* the aqueous cleavage of the Si-O bond of Si(OH)F2-OSiH3 (a cluster model of SiO2) by two HF, 3 further explicit waters, etchant at 1 mol/L, its parts already together, associative path: ωB97M-V/C-PCM//B3LYP-D4 (remark: this method missed its lab check; the change with temperature is unreliable) decadic logarithm of the Eyring–Polanyi rate per bond in s⁻¹ at 80 °C with the pre-formed etchant complex at 1 mol dm⁻³ 3.9
* a-InZnO (In:Zn = 1:3), In atom (bonded to 5 O; 2.36 Å from the defect) at interstitial H (charge -1; as a hydroxyl; nearest metals Zn at 2.2 Å, In at 2.4 Å, Zn at 2.5 Å, In at 2.6 Å and Zn at 2.6 Å): HSE06 on r²SCAN geometries (remark: such values missed their lab check, which had only other elements; a learned potential made the glass; it may ionize in a larger cell; metals trap two of the electrons, and in HSE06 such forms are almost never as stable as charge +1; includes a lasting rearrangement of the glass) ¹¹⁵In quadrupolar coupling constant C_Q 229 MHz
* [AuBr(H₂O)₃]2+ (solvent: water), square planar, spin multiplicity 1: B3LYP-D4/C-PCM with no outer waters Au–Br bond length 2.414 angstrom, shortest Au–O_w bond distance 2.020 angstrom, maximum Au–O distance to coordinated water 2.099 angstrom
* reactant complex of the gas-phase protolysis Co(acac)2 + HCOOH → Co(HCOO)(acac) + Hacac, quartet; Hacac: acetylacetone (enol), acac: acetylacetonate: PW6B95-D3(BJ)//ωB97X-D3(BJ) (remark: not checked against measurements) ΔH_298 with respect to the isolated reactants -44.7 kJ mol⁻¹